DFT-PBEsol gives Cu2In2SSe4Zn (Cm, #8) a shear modulus (Hill average) of 24.41 GPa, a Young's modulus (Hill average) of 65.10 GPa, a highest zone-centre vibration of the computed cell of 312.7 cm⁻¹, an energy of mixing from Cu2ZnIn2S5 and Cu2ZnIn2Se5 in the Cm structure of 0.770 meV/atom, a Poisson's ratio (Hill average) of 0.333 and a longitudinal speed of sound in a polycrystal of 4.192 km/s.

PET-MAD-S 1.6 (machine-learned potential) predicts that Ga3LaMg4 (P4/mmm, #123) has a shear modulus (Hill average) of 30.44 GPa, a Young's modulus (Hill average) of 76.44 GPa, an elastic constant C11 of 87.62 GPa, an elastic constant C12 of 39.15 GPa, an elastic constant C13 of 32.12 GPa and an elastic constant C33 of 87.78 GPa.

PET-MAD-S 1.6 (machine-learned potential) predicts that Cd3MgSe2Te2 (Amm2, #38) has a shear modulus (Hill average) of 13.96 GPa, a Young's modulus (Hill average) of 37.67 GPa, a Poisson's ratio (Hill average) of 0.349, a longitudinal speed of sound in a polycrystal of 3.430 km/s, a transverse speed of sound in a polycrystal of 1.652 km/s and an elastic Debye temperature of 175.2 K.

MACE-MPA-0 (machine-learned potential) gives Hf2OSe (R3m, #160) a shear modulus (Hill average) of 50.75 GPa, a Young's modulus (Hill average) of 138.0 GPa, an elastic constant C11 of 271.2 GPa, an elastic constant C12 of 124.7 GPa, an elastic constant C13 of 138.6 GPa and an elastic constant C33 of 168.3 GPa.

DFT-PBEsol predicts that KInSi (P-6m2) has a shear modulus (Hill average) of 18.95 GPa, a Young's modulus (Hill average) of 46.67 GPa, an elastic constant C11 of 96.27 GPa, an elastic constant C12 of 32.22 GPa, an elastic constant C13 of 3.64 GPa and an elastic constant C33 of 34.17 GPa.

DFT (LDA) predicts that CsCl-type caesium iodide (Pm-3m, #221) (P = 1 GPa) has a shear modulus (Hill average) of 12.25 GPa, a Young's modulus (Hill average) of 31.00 GPa, an elastic constant C11 of 35.09 GPa, an elastic constant C12 of 15.52 GPa and an elastic constant C44 of 14.23 GPa. As measured, CsI (CsCl structure, Pm-3m) at ambient pressure has a C11 of 24.5 GPa (single crystal, 298 K, adiabatic, ultrasonic). As measured, CsI (CsCl type, Pm-3m) at ambient pressure has a C44 of 6.44 GPa (single crystal, 286 K). As measured, CsI (Pm-3m) at ambient pressure has a C12 of 6.664 GPa (300 K). As measured, CsI (cubic, Pm-3m) at ambient pressure has a shear modulus of 7.1 GPa (293 K, polycrystalline average calculated from single-crystal elastic data) and a Young's modulus of 18 GPa (polycrystal, 293 K).

DFT (LDA) predicts that Br2Cl4STl2 (I4/mmm, #139) has a shear modulus (Hill average) of 13.22 GPa, a Young's modulus (Hill average) of 34.44 GPa, a highest zone-centre vibration of the computed cell of 343.0 cm⁻¹, a Poisson's ratio (Hill average) of 0.302, a longitudinal speed of sound in a polycrystal of 2.874 km/s and a transverse speed of sound in a polycrystal of 1.529 km/s.

MACE-MPA-0 (machine-learned potential) gives Lu3BiO3 (C2/m) (remark: doubtful: it relaxed to a cell whose proportions differ from the given one's by over 8%) a shear modulus (Hill average) of 36.21 GPa, a Young's modulus (Hill average) of 95.87 GPa, a highest zone-centre vibration of the computed cell of 468.8 cm⁻¹, a Poisson's ratio (Hill average) of 0.324, a longitudinal speed of sound in a polycrystal of 3.675 km/s and a transverse speed of sound in a polycrystal of 1.876 km/s.

MACE-MPA-0 (machine-learned potential) predicts that CaCoCuLa (Amm2, #38) has a shear modulus (Hill average) of 19.02 GPa, a Young's modulus (Hill average) of 49.65 GPa, a Poisson's ratio (Hill average) of 0.305, a longitudinal speed of sound in a polycrystal of 3.541 km/s, a transverse speed of sound in a polycrystal of 1.874 km/s and an elastic Debye temperature of 218.9 K.

DFT-PBEsol gives HgMnSeTe (Cm, #8) a shear modulus (Hill average) of 11.64 GPa, a Young's modulus (Hill average) of 32.12 GPa, a largest spin moment on one atom of 4.189 μB, a Poisson's ratio (Hill average) of 0.379, a longitudinal speed of sound in a polycrystal of 2.990 km/s and a transverse speed of sound in a polycrystal of 1.320 km/s.

PET-OMAD-S (machine-learned potential) gives BaFMgP (P4/nmm, #129) a shear modulus (Hill average) of 28.11 GPa, a Young's modulus (Hill average) of 70.49 GPa, an elastic constant C11 of 101.2 GPa, an elastic constant C12 of 18.31 GPa, an elastic constant C13 of 32.56 GPa and an elastic constant C33 of 64.41 GPa.

DFT-PBEsol gives RuAsSe (P21/c) a shear modulus (Hill average) of 99.05 GPa, a Young's modulus (Hill average) of 245.4 GPa, a Poisson's ratio (Hill average) of 0.239, a longitudinal speed of sound in a polycrystal of 5.952 km/s and a transverse speed of sound in a polycrystal of 3.486 km/s.

PET-MAD-S 1.6 (machine-learned potential) gives LiScTe2 (R-3m, #166) a shear modulus (Hill average) of 22.08 GPa, a Young's modulus (Hill average) of 55.59 GPa, an elastic constant C11 of 78.09 GPa, an elastic constant C12 of 22.86 GPa, an elastic constant C13 of 22.08 GPa and an elastic constant C33 of 58.76 GPa.

MACE-MPA-0 (machine-learned potential) predicts that Sr2Pb4Te5S (C2/m) has a shear modulus (Hill average) of 20.46 GPa, a Young's modulus (Hill average) of 51.83 GPa, a Poisson's ratio (Hill average) of 0.267, a longitudinal speed of sound in a polycrystal of 3.108 km/s, a transverse speed of sound in a polycrystal of 1.753 km/s and an elastic Debye temperature of 177.8 K.

PET-MAD-S 1.6 (machine-learned potential) predicts that BaMgAl2Si (Imm2) has a shear modulus (Hill average) of 37.22 GPa, a Young's modulus (Hill average) of 90.34 GPa, a Poisson's ratio (Hill average) of 0.214, a longitudinal speed of sound in a polycrystal of 5.464 km/s, a transverse speed of sound in a polycrystal of 3.297 km/s and an elastic Debye temperature of 378.2 K.

PET-MAD-S 1.6 (machine-learned potential) predicts that Cd4Sr (I4/mmm, #139) (remark: doubtful: it relaxed to a cell whose proportions differ from the given one's by over 8%) has a shear modulus (Hill average) of 10.26 GPa, a Young's modulus (Hill average) of 28.40 GPa, an elastic constant C11 of 52.93 GPa, an elastic constant C12 of 27.49 GPa, an elastic constant C13 of 41.06 GPa and an elastic constant C33 of 50.92 GPa.